{"formula": "HfNb2O6", "sg": "I4/mmm", "xc": "DFT (PBEsol)", "formation enthalpy [eV/atom]": -2.8}
{"formula": "ordered AsSbS1.5Te1.5", "sg": "Cm, No. 8", "xc": "PET-OMat-S (machine-learned potential)", "remark": "doubtful: it relaxed to a cell whose proportions differ from the given one's by over 8%", "formation enthalpy [eV/atom]": -0.1}
{"formula": "Heusler Pd2LiGe", "xc": "PET-OMat-S (machine-learned potential)", "formation enthalpy [eV/atom]": -0.6}
{"formula": "NbAl2MgO6", "sg": "R32, No. 155", "xc": "DFT-LDA", "formation enthalpy [eV/atom]": -3.0}
{"formula": "ReMo3S4Te4", "sg": "Pm, No. 6", "xc": "r²SCAN+D3(BJ)", "formation enthalpy [eV/atom]": -0.5}
{"formula": "Fe9Mn2V6B5", "sg": "Cm, No. 8", "xc": "DFT (PBE)", "formation enthalpy [eV/atom]": -0.3}
{"formula": "Ti4GeSi3", "sg": "R3", "xc": "PET-OMat-S (machine-learned potential)", "formation enthalpy [eV/atom]": -0.5}
{"formula": "RuHfCa2O6", "sg": "P4/mmm, No. 123", "xc": "DFT (PBE)", "formation enthalpy [eV/atom]": -2.5}
{"formula": "BiTiBaNaO6", "sg": "F-43m, No. 216", "xc": "DFT (PBE)", "formation enthalpy [eV/atom]": -2.1}
{"formula": "SnPbCO", "sg": "P3m1, No. 156", "xc": "MACE-MPA-0 (machine-learned potential)", "remark": "doubtful: it includes the strain energy of another functional's geometry", "formation enthalpy [eV/atom]": 0.0}
{"formula": "IrPtSi", "sg": "F-43m, No. 216", "xc": "LAK", "remark": "doubtful: it includes the strain energy of another functional's geometry", "formation enthalpy [eV/atom]": -0.7}
{"formula": "double perovskite InAgCs2F6", "sg": "Fm-3m, No. 225", "xc": "DFT (PBEsol)", "formation enthalpy [eV/atom]": -2.4}
{"formula": "wurtzite ZnTe", "lab value": "ZnTe (F-43m): formation enthalpy = -30 kcal/mol (298 K)", "xc": "r²SCAN+D3(BJ)", "remark": "doubtful: it includes the strain energy of another functional's geometry", "formation enthalpy [eV/atom]": -0.5}
{"formula": "Mg17La2", "sg": "R-3m, No. 166", "xc": "PET-OMat-S (machine-learned potential)", "formation enthalpy [eV/atom]": -0.1}
{"formula": "RbSb2", "sg": "C2/m, No. 12", "xc": "r2SCAN meta-GGA", "formation enthalpy [eV/atom]": -0.4}
{"formula": "NbTiSi2", "sg": "Pmm2, No. 25", "xc": "rSCAN", "remark": "doubtful: it includes the strain energy of another functional's geometry", "formation enthalpy [eV/atom]": -0.5}